{"compound": "Sc5SnBi4", "space_group": "I4/m", "system": "(110) surface, 19.8 Å film", "method": "HSE06", "calculated band gap E_g [eV]": 0.0}
{"compound": "Al2S2Se", "space_group": "C2/m", "method": "PET-MAD-S 1.6+D3(BJ) (machine-learned potential)", "volume [A^3/atom]": 21}
{"compound": "Sr6Pt2Au", "space_group": "P-31m", "system": "(11-20) slab, 11.1-Å-thick slab", "method": "r2SCAN+rVV10", "specific surface energy [J/m²]": 0.7}
{"compound": "Nb6C5N", "space_group": "P-31m", "system": "neutral C interstitial, 36-atom cell", "method": "PBEsol", "density of states N(E) averaged over approximately E_F ± 0.4 eV [states/eV per atom]": 0.389}
{"compound": "Sr2CaZn3Sn4", "space_group": "P-4m2", "system": "neutral Sr vacancy, 30-atom cell, from the pure elements", "method": "PBEsol", "ΔE_f [eV]": 3.0}
{"compound": "ordered In0.4Ga0.4Al0.2As", "space_group": "I-4m2", "system": "neutral Ga-site vacancy (VGa), pure-element reservoirs, 30-atom supercell", "method": "r2SCAN+D4", "ΔE_f [eV]": 3.9}
{"compound": "Zr2TaS6", "system": "neutral Ta antisite on the Zr site (TaZr) in a sheet, pure-element reservoirs, 27-atom supercell", "method": "PET-MAD-S 1.6 (machine-learned potential)", "ΔE_f [eV]": 2.1}
{"compound": "Zr6C5", "space_group": "C2/m", "system": "Ge substituting for C (GeC) (site 1 of 3), substitution level 1/15", "method": "r2SCAN", "density of states N(E) averaged over approximately E_F ± 0.4 eV [states/eV per atom]": 0.268}
{"compound": "ordered Sc0.2In0.6Al0.2N", "space_group": "Imm2", "method": "MACE-MPA-0 (machine-learned potential)", "polycrystalline shear modulus in the Voigt-Reuss-Hill approximation [GPa]": 50.71, "polycrystalline Young's modulus (Hill) [GPa]": 134.5, "ν_VRH": 0.326, "longitudinal sound speed in the polycrystalline material [km/s]": 5.944, "transverse elastic wave velocity in the polycrystal [km/s]": 3.021, "θ_D^el [K]": 413.0}
{"compound": "LaTiO3", "space_group": "C2/m", "system": "(0 0 1) slab, 17.5-Å-thick slab", "method": "PBEsol", "calculated band gap E_g [eV]": 0.0, "measured": "bulk LaTiO3 (phase not stated): band gap = 0.2 eV (Mott insulating phase, approximate)"}
{"compound": "Sr8Pd5Au", "space_group": "I-4", "system": "neutral Au antisite on the Pd site (AuPd) (site 2 of 2), pure-element reservoirs, 28-atom supercell", "method": "SevenNet-0 (machine-learned potential)", "ΔE_f [eV]": -0.4}
{"compound": "InS", "space_group": "Pnnm", "system": "Rh substituting for S (RhS), substitution level 1/16", "method": "vdW-DF", "remark": "doubtful: it includes the strain energy of another functional's geometry", "substitution energy E_sub [eV]": 3.0}
{"compound": "LiMnAsO5", "space_group": "P-1", "system": "neutral As antisite on the Mn site (AsMn) (site 1 of 2), 32-atom supercell", "method": "WC", "total spin moment per cell [Bohr magnetons]": 4, "maximum local spin moment [Bohr magnetons]": 3.015}
{"compound": "CaPdRuGe2", "space_group": "I-4m2", "system": "neutral interstitial Ge (Ge(i)), 25-atom supercell", "method": "HSE06", "density of states N(E) averaged over approximately E_F ± 0.4 eV [states/eV per atom]": 0.338}
{"compound": "ordered TiNbGe3.5Si0.5", "space_group": "C2", "system": "neutral Nb-site vacancy (VNb) (next to 8 Ge and 2 Si), 24-atom supercell", "method": "SCAN", "density of states N(E) averaged over approximately E_F ± 0.4 eV [states/eV per atom]": 0.359}
{"compound": "HfZr5N3", "space_group": "Cmmm", "system": "neutral Zr-site vacancy (VZr) (site 2 of 4), 36-atom supercell", "method": "r2SCAN", "density of states N(E) averaged over approximately E_F ± 0.4 eV [states/eV per atom]": 0.530}
{"compound": "AuAgSb", "space_group": "F-43m", "system": "neutral C in an interstitial position (C(i)), 24-atom supercell", "method": "HSE06", "density of states N(E) averaged over approximately E_F ± 0.4 eV [states/eV per atom]": 0.308}
{"compound": "Mg6SiO8", "space_group": "Fm-3m", "system": "neutral Mg-site vacancy (VMg), 60-atom supercell", "method": "r2SCAN", "average outward breathing displacement of the defect's nearest neighbours [angstrom]": 0.081, "maximum host-atom displacement [angstrom]": 0.094}
{"compound": "NiAgBi2", "space_group": "P-3m1", "system": "(11-20) slab, 12.9-Å-thick slab", "method": "OFR2", "vacuum work function [eV]": 4.3}
{"compound": "CaSnSe2", "space_group": "P4/mmm", "method": "PBEsol", "volume [A^3/atom]": 26}
{"compound": "eta-carbide-type Ti4Cu2O", "system": "Mn substituting for Cu (MnCu), substitution level 1/8", "method": "PBEsol", "lattice parameter a [angstrom]": 11.29, "average distance from the impurity site to the 12 nearest atoms [angstrom]": 2.681, "change in cell volume per atom [%]": -0.323}
{"compound": "MnRu5Ga4", "space_group": "P4/mmm", "system": "(1 1 0) slab, 8.4-Å-thick slab", "method": "WC", "remark": "doubtful: it includes the strain energy of another functional's geometry", "specific surface energy [J/m²]": 2.2}
{"compound": "CaLa4N4", "space_group": "I4/m", "system": "(0 0 1) slab, 7.9-Å-thick slab", "method": "PET-OMat-S (machine-learned potential)", "specific surface energy [J/m²]": 0.5}
{"compound": "AuIn2", "space_group": "Fm-3m", "system": "(311) surface, 11.8 Å film", "method": "MGGAC", "density of states N(E) averaged over approximately E_F ± 0.2 eV [states/eV per atom]": 0.443}